Computed values

Compound, Case, Functional, Remark, Result
one Cl atom replacing one O atom in amorphous In-Ga-Zn oxide (In:Ga:Zn atomic ratio 5:1:3), "O site, original bond lengths 2.10 Å (Zn) and 2.10, 2.12, 2.33 Å (In), Fermi energy at the CBM, relative to ½Cl₂ and ½O₂", DFT-HSE06, a learned potential made the glass; not checked against measurements; one site in one model; includes a lasting rearrangement of the glass, formation energy (charge +1) 1.18 eV
adsorbed CH₃CHI on Ru(0001) with preadsorbed O at 9.8 atoms/nm², supercell area of 1.02 nm², optB88-vdW//rev-vdW-DF2, the same calculation in rev-vdW-DF2 missed its lab check on clean surfaces, "formation energy (against CH4(g), HI(g) and H2(g)) 0.75 eV; change in adsorption energy from the clean surface (positive if weaker) -1.25 eV"
extra carbon atom in an interstitial position near the Al₂O₃/SiC(0001) boundary (4H polytype), "4.0 Å into the amorphous Al2O3 from interface 2, the C face, (000-1), of 4H-SiC against Al2O3, bonded to 1 Al + 2 O at charge +2, bonded to 5 Al at charge -4, Fermi level at the VBM of 4H-SiC, against graphite", DFT-HSE06, one site in one model; includes a wider rearrangement of the stack; not converged with the cell's size; its depth differs with its charge; not checked against measurements, formation energy (charge -1) 6.19 eV
interstitial O atom in the vicinity of the a-Al₂O₃/a-SiO₂ interface, "2.0 Å into amorphous Al₂O₃ from interface 1, bonded to 3 Al at charge +2 and to 4 Al at charge -2, EF at the VBM of amorphous Al₂O₃, O₂ molecule reference", HISS, one site in one model; includes a wider rearrangement of the stack; not converged with the cell's size; an unsure charge correction; not checked against measurements, formation energy (charge -2) 4.60 eV
Ge on Si's site near the interface of SiO2 on Si0.75Ge0.25(110) strained to Si, "5.0 Å into the amorphous SiO2 from interface 1, at a site bonded to 4 O, Fermi level at the VBM of Si0.75Ge0.25, against Ge and Si", DFT-r2SCAN, one site in one model; not checked against measurements, formation energy (charge 0) 3.90 eV
interstitial O in amorphous In-Ga-Zn oxide (In:Ga:Zn = 3:1:2), "at a site where it rests at charge 0 as a peroxide ion, with O bonded to Ga at 1.86 Å, In at 2.27 Å, and O bonded to Zn at 2.02 Å, In at 2.32 Å, Fermi level at the conduction band minimum, against ½O2", DD-PBE0, "a learned potential made the glass; not checked against measurements, and a related check on crystals missed; one site in one model", formation energy (charge -2) -1.15 eV
Rh(CO) adsorbed on Rh(100), -, RPBE//rev-vdW-DF2, the same calculation in rev-vdW-DF2 missed its lab check, "formation energy (against Rh(s), CH4(g), H2O(g) and H2(g)) 1.91 eV"
NH₂ on Al/Co-terminated CoAl(110) with 6.6 preadsorbed Al(CH₃) per nm², supercell area of 0.91 nm², rev-vdW-DF2, "this method missed its lab check on clean surfaces; the layer rearranges into a higher form than its reference, and a lower one may exist", formation energy (against NH3(g) and H2(g)) 0.11 eV; change in adsorption energy from the clean surface (positive if weaker) 0.73 eV
Cl_O in low-density a-InGaZnO₄ (4.75 g/cm³), "substituting for O that had Zn neighbors at 1.95, 2.00 and 2.05 Å and one In at 2.06 Å, Fermi energy at the conduction band edge, with respect to ½Cl₂ and ½O₂", DD-PBE0, a learned potential made the glass; not checked against measurements; one site in one model; includes a lasting rearrangement of the glass, formation energy (charge +1) 1.78 eV
silicon vacancy (V_Si) in the vicinity of the Si(001)-Al₂O₃ interface, "8.6 Å into the Si from interface 1 (upper Si(001) face against Al₂O₃), 4 Si-bonded site, EF at VBM(Si), Si reservoir", HISS, one site in one model; not checked against measurements, formation energy (charge -2) 6.94 eV
Al(CH3CH(CH2)CH3)Cp adsorbed on Al-terminated D023-ZrAl3(110), -, rev-vdW-DF2, "this method missed its lab check; some starts fell apart, so it may be short-lived", "formation energy (against Al(s), CH4(g) and H2(g)) 7.05 eV"
interstitial O near the interface of Al2O3 on cation-terminated In0.5Ga0.5As(001), "0.7 Å into the In0.5Ga0.5As from interface 2, the lower cation-terminated (001) face of In0.5Ga0.5As against Al2O3, bonded to 1 Al + 1 Ga + 1 In at charge 0, bonded to 1 Al + 1 Ga at charge -2, Fermi level at the VBM of In0.5Ga0.5As, against O2 molecules", DFT-r2SCAN, one site in one model; the defect moves or rebonds away from this site; not converged with the cell's size; not checked against measurements, formation energy (charge -2) -0.43 eV
SiH3SiH2SiH2 adsorbed on Si-terminated IrSi(011) (axes b < a < c) precovered with 7.6 Si per nm², 1.57 nm² cell, RPBE//rev-vdW-DF2, the same calculation in rev-vdW-DF2 missed its lab check on clean surfaces, formation energy (against SiH4(g) and H2(g)) 0.08 eV
adsorbed C2 on Mo(321) with preadsorbed O at 18.9 atoms/nm², supercell area of 1.11 nm², r²SCAN+rVV10//rev-vdW-DF2, "the same calculation in rev-vdW-DF2 missed its lab check on clean surfaces; the surface itself rearranges; the layer rearranges into a higher form than its reference, and a lower one may exist; an adsorbed state may be short-lived; the layer has a lower arrangement that the search missed; may include a further rebuilding of the surface", formation energy (against CH4(g) and H2(g)) 5.67 eV; change in adsorption energy from the clean surface (positive if weaker) 3.82 eV
SiH₃SiH₂SiH₂ adsorbed on the Si-terminated (101̄2) face of TaSi₂ after preadsorption of 7.9 CH₃ species per nm², supercell area of 1.53 nm², optB88-vdW//rev-vdW-DF2, "the same calculation in rev-vdW-DF2 missed its lab check on clean surfaces; the surface itself rearranges; the layer rearranges into a higher form than its reference, and a lower one may exist; the layer has a lower arrangement that the search missed", formation energy (against SiH4(g) and H2(g)) 0.06 eV
interstitial O atom in the vicinity of the a-Al₂O₃/a-InGaZnO₄ interface, "1.5 Å into the amorphous InGaZnO4 from interface 2, bonded to 1 In + 2 O at charge +2, bonded to 1 Al + 1 Ga + 1 In + 1 Zn at charge -2, Fermi level at the VBM of amorphous InGaZnO4, against O2 molecules", HISS, one site in one model; its depth differs with its charge; not checked against measurements, formation energy (charge -1) 3.52 eV
interstitial O atom in the vicinity of the a-HfO₂/a-InGa₃Zn₂O₈ interface, "0.7 Å into the amorphous HfO₂ from interface 1, bonded to 2 O in charge +2 and to 2 Hf + 2 Zn in charge -2, EF at the VBM of amorphous InGa₃Zn₂O₈, vs. O₂ molecules", DFT-HSE06, one site in one model; includes a wider rearrangement of the stack; not checked against measurements, formation energy (charge -1) 3.10 eV; formation energy (charge -2) 4.64 eV
SiH3 adsorbed on Ru/Si-terminated CsCl-type RuSi(110) precovered with 2.1 tmm per nm², "0.97 nm² cell, tmm: trimethylenemethane", r²SCAN+rVV10//rev-vdW-DF2, the same calculation in rev-vdW-DF2 missed its lab check on clean surfaces, formation energy (against SiH4(g) and H2(g)) -1.63 eV; change in adsorption energy from the clean surface (positive if weaker) -0.18 eV
interstitial H near the interface of pseudomorphic Ge on Si(001), "6.8 Å into the Si from interface 1, bonded to 2 Si at charge +1, bonded to 1 Si at charge -1, Fermi level at the VBM of Ge, against H2 molecules", HISS, one site in one model; not checked against measurements, formation energy (charge +1) 1.71 eV; formation energy (charge 0) 1.88 eV; formation energy (charge -1) 1.77 eV
missing C atom near the SiO₂/4H-SiC(11̄00) interface, "5.6 Å into the 4H-SiC from interface 2, at a site bonded to 4 Si, Fermi level at the VBM of 4H-SiC, against graphite", DFT-HSE06, one site in one model; not checked against measurements, formation energy (charge +2) 1.65 eV; formation energy (charge +1) 3.20 eV; formation energy (charge 0) 4.88 eV; formation energy (charge -1) 7.52 eV; formation energy (charge -2) 10.29 eV
adsorbed CH₂CHCH on the Ni-terminated δ-phase Ni₂Si(100) slab (lattice parameters b < a < c) with a preadsorbed SiCl coverage of 5.7 nm⁻², supercell area of 1.05 nm², rev-vdW-DF2, "this method missed its lab check on clean surfaces; the layer rearranges into a higher form than its reference, and a lower one may exist", formation energy (against CH4(g) and H2(g)) 3.13 eV; change in adsorption energy from the clean surface (positive if weaker) 0.29 eV
Co(PF3) adsorbed on Co/Si-terminated CoSi2(110), -, optB88-vdW//rev-vdW-DF2, the same calculation in rev-vdW-DF2 missed its lab check, "formation energy (against Co(s), HF(g), PH3(g) and H2(g)) -3.84 eV"
Al(C2H5)I adsorbed on Al/Cu-terminated θ-CuAl2(101), -, optB88-vdW//rev-vdW-DF2, the same calculation in rev-vdW-DF2 missed its lab check, "formation energy (against Al(s), CH4(g), HI(g) and H2(g)) -0.90 eV"
AlH(N(CH3)3) adsorbed on Al-terminated NiAl(100), -, r²SCAN+rVV10//rev-vdW-DF2, the same calculation in rev-vdW-DF2 missed its lab check, "formation energy (against Al(s), CH4(g), NH3(g) and H2(g)) 0.88 eV"